Calculated properties

HSE06-D3(BJ)//r2SCAN+rVV10 run on methylated amorphous SiO2 (a model of SiOCH), with 2.8 Si-CH3 and 1.4 OH per nm², carrying the product of O-H* + CoCp2 → O-Co(C5H5)* + CpH, reaction Co(C5H5)* + H2 → CoH(C5H5)* + H* (with that H on an atom that held the fragment), 1.45 nm² cell (remark: not checked against measurements; a spin crossing wasn't calculated; one patch of a glass that a learned potential made; the precursor's own reaction is doubtful; the slab may have a lower form) finished: transition-state energy relative to the adsorbed state = 0.73 eV, transition-state energy referenced to the reactants at infinite separation = 0.91 eV
RPBE//r2SCAN+rVV10 run on bare W(110) surface, H2O adsorbed on a full inhibitor layer of trimethylamine (bound by NMe3 → C3H8N* + ½ H2; 3.4 per nm²), 1.48 nm² supercell (remark: r2SCAN+rVV10 missed its lab check on layers' densities and losses) finished: non-dissociative adsorption energy (negative if bound) = 0.17 eV
optB88-vdW//r2SCAN+rVV10 run on TiN(100) (clean surface), reaction MoCl5 → MoCl4* + Cl* at a full inhibitor layer of benzenethiol (bound by PhSH → C6H5S* + ½ H2; 2.8 per nm²), 1.78 nm² supercell (remark: not checked against measurements; the inhibitors move aside, over an unknown barrier) finished: E(adsorbed products) − E(separated reactants) = -2.80 eV
transition-state theory on r2SCAN+rVV10 run on amorphous HfO2 surface bearing 6.7 OH groups per nm², reaction Hf(NMe2)4 → HfC8H24N4(H)* (in which the surface's O-H bond parts, with what it took from the surface in brackets; Hf(NMe2)4 = tetrakis(dimethylamido)hafnium) at a full inhibitor layer of dichlorodimethylsilane (bound by SiMe2Cl2 + H* → SiC2H6Cl* + HCl; 3.3 per nm²), less one molecule per cell,, 1.19 nm² slab cell, gas phase at 10 Pa (remark: not checked against measurements; one patch of a glass that a learned potential made; with estimated vibrations) finished: log10(ν / s⁻¹) of the reaction out of the adsorbed state at 250 °C = 9.9, log k (base 10, k in s⁻¹) for the surface reaction from the adsorbed state at 250 °C = 2.6